RPBE gives CH₃(ads) on clean W(110) (associative (non-dissociative) adsorption at 0.88 nm⁻²) a closest bonding distance of adsorbate C to surface W of 2.30 Å.